formula; case; method; remark; result
a-InGaZnO (In:Ga:Zn = 1:3:2); "O atom (bonded to 1 In, 1 Ga and 1 Zn; 2.68 Å from the defect) at an O vacancy (charge +2; the missing O was bonded to 2 In, 1 Ga and 1 Zn; nearest metals Zn at 2.2 Å, In at 2.3 Å, In at 2.3 Å, Ga at 2.9 Å and Ga at 3.2 Å)"; HSE06 on r2SCAN geometries; "such values missed their lab check; a learned potential made the glass"; ¹⁷O C_Q 5.17 MHz
gallium zinc oxide (amorphous, 1 Ga per 2 Zn); "O atom (bonded to 4 Zn; 3.79 Å from the defect) at an O vacancy (charge 0; the missing O was bonded to 1 Ga and 2 Zn; nearest metals Zn at 1.3 Å, Ga at 1.6 Å, Zn at 2.2 Å, Zn at 3.4 Å and Ga at 3.4 Å)"; LAK on r2SCAN geometries; "such values missed their lab check; a learned potential made the glass"; ¹⁷O C_Q 2.30 MHz
a-InGaZnO (In:Ga:Zn = 3:2:1); "O atom (neighbours Ga at 1.89 Å (which has 5 O), Ga at 1.96 Å (5 O), In at 2.33 Å (5 O), In at 2.64 Å (6 O); 2.73 Å from the defect) at interstitial H (charge -1; as H on metal; nearest metals In at 1.9 Å, In at 2.2 Å, In at 2.7 Å, In at 2.8 Å and Ga at 2.9 Å)"; LAK on r2SCAN geometries; "such values missed their lab check; a learned potential made the glass; usually not the lowest form at this charge"; "¹⁷O C_Q 3.34 MHz; EFG asymmetry parameter η 0.51"
a-InGaZnO (In:Ga:Zn = 1:3:6); "O atom (bonded to 1 In and 3 Zn; 3.43 Å from the defect) at two interstitial H from a split H2 (charge 0; as one H on metal and a hydroxyl; the metals nearest to either H are Zn at 1.7 Å, Zn at 1.8 Å, Ga at 2.3 Å, Zn at 2.5 Å and In at 2.7 Å)"; LAK on r2SCAN geometries; "such values missed their lab check; a learned potential made the glass; the sign means little, as η is near 1"; ¹⁷O C_Q -1.57 MHz
amorphous In-Ga-Zn oxide (In:Ga:Zn = 1:2:1); "O atom (bonded to 2 Ga and 1 Zn; 3.78 Å from the defect) at interstitial H (charge -1; as a hydroxyl; nearest metals Zn at 2.3 Å, Ga at 2.6 Å, In at 2.7 Å, In at 2.7 Å and In at 2.8 Å)"; HSE06 on r2SCAN geometries; "such values missed their lab check; a learned potential made the glass; metals trap two of the electrons, and in HSE06 such forms are almost never as stable as charge +1; includes a lasting rearrangement of the glass"; ¹⁷O C_Q 6.29 MHz
indium gallium oxide (amorphous, 1 In per 5 Ga); O atom (bonded to 3 Ga at 1.85 to 1.90 Å), defect-free, quenched sample 5; LAK on r2SCAN geometries; "such values missed their lab check; a learned potential made the glass"; ¹⁷O C_Q 3.73 MHz
a-InGaZnO (In:Ga:Zn = 2:1:2); "O atom (bonded to 2 In and 1 Ga; 3.09 Å from the defect) at an O vacancy (charge +2; the missing O was bonded to 1 In, 1 Ga and 1 Zn; nearest metals Zn at 2.7 Å, Zn at 2.7 Å, Ga at 2.8 Å, In at 3.1 Å and Ga at 3.6 Å)"; DFT-r2SCAN; "such values missed their lab check; a learned potential made the glass; includes a lasting rearrangement of the glass; the sign means little, as η is near 1"; "¹⁷O C_Q -5.86 MHz; EFG asymmetry parameter η 0.99"
indium zinc oxide (amorphous, 1 In per 2 Zn); "O atom (bonded to 2 In and 2 Zn; 3.82 Å from the defect) at an O vacancy (charge 0; the missing O was bonded to 1 In and 2 Zn; nearest metals Zn at 1.6 Å, Zn at 1.6 Å, In at 1.9 Å, Zn at 3.3 Å and Zn at 3.4 Å)"; LAK on r2SCAN geometries; "such values missed their lab check; a learned potential made the glass"; ¹⁷O C_Q 1.50 MHz